r2SCAN run on MnAs [P63/mmc] finished: G-modulus = 42 GPa, elastic modulus (E) = 107 GPa
r2SCAN+rVV10 run on KBe6I13 [R-3] finished: volume per atom = 34.9 Å³/atom